Calculated properties

| Formula | Case | Functional | Remark | Result |
|---|---|---|---|---|
| α-cristobalite SiO2(101) with 4.9 single silanols per nm² | C atom (in C8H17CoN2; bonded to H, N and 2 C; one of 2 alike) of the adsorbed product of the step O-H* + Co(iPr-amd)2 → O-Co(iPr-amd)* + HiPr-amd (iPr-amd = N,N'-diisopropylacetamidinato), coverage 0.61 per nm² | r²SCAN+rVV10 | the product may have lower forms | bond length C-H 1.10 Å; bond length C-N 1.46 Å; shortest bond length C-C 1.52 Å; longest bond length C-C 1.53 Å; height above the adsorbate-free surface's top heavy atom 2.3 Å |
| adsorbate-free Al(111) | C atom (in C6H14N; bonded to 3 H and C; one of 4 alike) of the adsorbed product of the step SiH3(NiPr2) → SiH3* + NiPr2*, coverage 0.91 per nm² | r²SCAN+rVV10 | the product may have lower forms | bond length C-H 1.09 Å; bond length C-C 1.53 Å; height above the adsorbate-free surface's top heavy atom 3.9 Å |
| bare monoclinic HfO2(-111) | C atom (bonded to 3 H and C; one of 2 alike) of intact adsorbed AlMe2(OiPr), coverage 0.76 per nm² | r²SCAN+rVV10 | - | bond length C-H 1.09 Å; bond length C-C 1.52 Å; height above the adsorbate-free surface's top heavy atom 2.5 Å |
| bare Mo(110) | C atom (bonded to H and 2 C, and to Mo of the surface; C-C 1.43 to 1.47 Å, C-surface Mo 2.49 Å; one of 3 alike) of intact adsorbed SiPh(OMe)3, coverage 0.65 per nm² | r²SCAN+rVV10 | - | bond length C-H 1.09 Å; height above the adsorbate-free surface's top heavy atom 2.2 Å |
| hydroxylated anatase TiO₂(001) at a terminal OH coverage of 4.7 nm⁻² | C atom (in C6H15O3Ti; bonded to 3 H and C; one of 3 alike) of the adsorbed product of the step O-H* + Ti(OEt)4 → O-Ti(OEt)3* + EtOH, coverage 0.78 per nm² | r²SCAN+rVV10 | the real surface's full reconstruction is left out; the product may have lower forms | bond length C-H 1.09 Å; bond length C-C 1.51 Å; height above the adsorbate-free surface's top heavy atom 2.7 Å |
| TiN(111), with a full layer of O in the places of the next N, and H on one O in three | C atom (in C11H24HfN3, which has no bond to the surface; bonded to 3 H and N; one of 6 alike) of reacted HfCp(NMe2)3 (turned into C11H24HfN3 (with H from the slab, with no bond to the surface)), coverage 0.62 per nm² | r²SCAN+rVV10 | an idealized termination; other products may be lower | bond length C-H 1.09 Å; bond length C-N 1.49 Å; height above the adsorbate-free surface's top heavy atom 2.8 Å |
| (0001)-oriented α-Al₂O₃ with its surface hydroxylated to 15.3 bridging OH per nm² | C atom (in a molecule with no bond to the surface; bonded to H and 2 C; one of 4 alike) of intact adsorbed benzotriazole, coverage 0.73 per nm² | r²SCAN+rVV10 | - | bond length C-H 1.08 Å; shortest bond length C-C 1.38 Å; longest bond length C-C 1.40 Å; height above the adsorbate-free surface's top heavy atom 3.5 Å |
| hydroxyl-terminated hexagonal La₂O₃(0001) with a surface OH density of 10.0 nm⁻² | C atom (in C3H8AlO2; bonded to H, O and 2 C) of the adsorbed product of the step O-AlMe(OiPr)* + H2O → O-Al(OH)(OiPr)* + CH4 (earlier: AlMe2(OiPr) monomer binds at O-H and loses Me as CH4), coverage 0.83 per nm² | r²SCAN+rVV10 | one of several forms of this termination; the surface is metastable, as it has a lower form; the product may have lower forms | bond length C-H 1.10 Å; bond length C-O 1.43 Å; bond length C-C 1.52 Å; height above the adsorbate-free surface's top heavy atom 2.4 Å |